crystal & symmetry & system & functional & remark & result \\
\hline
Gd$_2$SiO$_5$ & C2/c & temp. 600 K & r2SCAN & - & cubic forces at classical thermal displacements percent of harmonic 20; four phonon percent of heat carrying phonons scattering 20; tunnelling percent of conductivity 32 \\
Li2P2S6 & C2/m & - & HSE06 & - & electronic permittivity 4.42; refractive index 2.10; birefringence 0.290; reflectance below the gap 0.126; electronic polarisability 27.0 Å³ per formula unit \\
Ag2HgSiS4 & I-42m & - & r2SCAN & - & largest Pockels coefficient 6.20 pm/V; largest n3r 113 pm/V; largest n3r over the permittivity along the field 11.1 pm/V \\
CsSm$_2$CuSe$_4$ & Cmcm & temp. 300 K & r2SCAN+rVV10 & - & lattice thermal conductivity 2.1 W/(m K); isotopically pure lattice thermal conductivity 2.2 W/(m K); lattice thermal conductivity in 100 nm grains 1.5 W/(m K); lattice thermal diffusivity 1.5 mm²/s; isochoric heat capacity 1.44 MJ/(m³ K); heat capacity weighted anharmonic linewidth percent of frequency 2.2 \\
Ca$_2$MgSbAs & Cmc2$_1$ & - & r2SCAN+rVV10 & - & nearest neighbours (Mg–As) 2.62 Å; nearest neighbours (Mg–Sb) 2.88 Å; nearest neighbours (Ca–As) 2.93 Å \\
Cu$_4$ZrTe$_4$ & I-42m & temp. 300 K & r2SCAN+rVV10 & - & lattice thermal conductivity within one 100 nm grain (a) 2.1 W/(m K); lattice thermal conductivity within one 100 nm grain (b) 2.1 W/(m K); lattice thermal conductivity within one 100 nm grain (c) 1.7 W/(m K) \\
Ca2NF & Fd-3m & - & r2SCAN & - & static dielectric constant 17.0 \\
TlBiP$_2$S$_6$ & P2$_1$ & - & r2SCAN & - & highest polar longitudinal frequency 658 cm-1 \\
luzonite-type In$_{0.25}$Ga$_{0.75}$P & - & CB electrons & r2SCAN + spin-orbit coupling & - & Seebeck coefficient at 900 K (doping 1e+18 per cm³) -597 μV/K; Seebeck coefficient at 900 K (doping 1e+19 per cm³) -408 μV/K; Seebeck coefficient at 900 K (doping 1e+20 per cm³) -259 μV/K; Seebeck coefficient at 900 K (doping 1e+21 per cm³) -139 μV/K \\
SrTi(PO$_4$)$_2$ & C2/c & - & HSE06 & - & electronic permittivity 3.12; refractive index 1.77; birefringence 0.090; reflectance below the gap 0.077; electronic polarisability 15.4 Å³ per formula unit \\
GeB4O7 & Pmn21 & electrons & r2SCAN + spin-orbit coupling & - & Seebeck coefficient at 600 K (doping 1e+18 per cm³) -570 μV/K; Seebeck coefficient at 600 K (doping 1e+19 per cm³) -372 μV/K; Seebeck coefficient at 600 K (doping 1e+20 per cm³) -185 μV/K; Seebeck coefficient at 600 K (doping 1e+21 per cm³) -51 μV/K \\
BeAl$_2$O$_4$ & Pnma & temp. 600 K & r2SCAN & - & lattice thermal conductivity (a) 9.0 W/(m K); lattice thermal conductivity (b) 14 W/(m K); lattice thermal conductivity (c) 15 W/(m K) \\
SrMnSeO$_6$ & P312 & - & HSE06 & - & electronic permittivity 3.96; refractive index 1.99; birefringence 0.370; reflectance below the gap 0.110; electronic polarisability 13.4 Å³ per formula unit \\
Sr2PdHfO6 & P21/c & - & r2SCAN & - & electronic permittivity 6.05; ionic permittivity 14.9; refractive index 2.46; birefringence 0.003; reflectance below the gap 0.178; electronic polarisability 19.2 Å³ per formula unit \\
SbO(AsO$_4$) & P2$_1$2$_1$2$_1$ & - & r2SCAN & - & rms displacement at 298 K (Sb, a) 0.059 Å; rms displacement at 298 K (Sb, b) 0.068 Å; rms displacement at 298 K (Sb, c) 0.066 Å; rms displacement at 298 K (As, a) 0.065 Å; rms displacement at 298 K (As, b) 0.074 Å; rms displacement at 298 K (As, c) 0.072 Å \\
CaP$_3$ & P-1 & CB electrons & r2SCAN + spin-orbit coupling & The undoped crystal's own electrons and holes change the coefficient by 10 μV/K or more up to 10¹⁹ per cm³ at 300 K, up to 10¹⁹ at 600 K and up to 10²⁰ at 900 K, and the second set's often at heavier doping and lower temperature too. Those values hang on the gap, and on giving electrons and holes the same relaxation time. r2SCAN usually makes a gap too narrow. HSE06 gives these bands a gap of 0.33 eV & Seebeck coefficient at 300 K (doping 1e+18 per cm³) -12 μV/K; Seebeck coefficient at 300 K (doping 1e+19 per cm³) -90 μV/K; Seebeck coefficient at 300 K (doping 1e+20 per cm³) -37 μV/K \\
SiO$_2$ & C222$_1$ & - & r2SCAN & - & highest polar longitudinal frequency 1283 cm-1 \\
Ag$_2$BeSnSe$_4$ & I-4 & - & r2SCAN+rVV10 & - & rms displacement along one axis at 298 K (Ag) 0.183 Å; rms displacement along one axis at 298 K (Be) 0.126 Å; rms displacement along one axis at 298 K (Sn) 0.114 Å; rms displacement along one axis at 298 K (Se) 0.128 Å \\
Al2SnTe & I-42d & - & r2SCAN and r2SCAN+rVV10 & signs depend on the cell's orientation & Pockels coefficient (r63) 3.30 pm/V; Pockels coefficient (r41) 2.99 pm/V \\
CoCrO4 & Cmcm & - & r2SCAN+U & - & mean linear thermal expansion (1000 K) 11.5 ppm/K \\
Sc$_3$In$_3$ZrSe$_8$ & R-3m & temp. 300 K & r2SCAN+rVV10 & - & median free path (heat carriers) 3.3 nm; median speed (heat carriers) 1.9 km/s; median lifetime (heat carriers) 2.3 ps \\
InMo3Se3 & P63/m & holes & r2SCAN + spin-orbit coupling & The undoped crystal's own electrons and holes change the coefficient by 10 μV/K or more up to 10²⁰ per cm³ at 300 K, up to 10²⁰ at 600 K and up to 10²⁰ at 900 K, and the second set's often at heavier doping and lower temperature too. Those values, of which some even have their sign reversed, hang on the overlap, and on giving electrons and holes the same relaxation time. r2SCAN can close a real gap. HSE06 gives these bands no gap & Seebeck coefficient at 900 K (doping 1e+18 per cm³) -3 μV/K; Seebeck coefficient at 900 K (doping 1e+19 per cm³) -3 μV/K; Seebeck coefficient at 900 K (doping 1e+20 per cm³) -5 μV/K; Seebeck coefficient at 900 K (doping 1e+21 per cm³) -18 μV/K \\
Co2MnGe & Fm-3m & - & r2SCAN & - & strongest Raman line 250 cm-1 \\
Mg$_3$Se$_2$S & Cc & temp. 300 K & r2SCAN+rVV10 & - & frequency below which heat is carried in 100 nm grains (50%) 62 cm-1; frequency below which heat is carried in 100 nm grains (90%) 125 cm-1 \\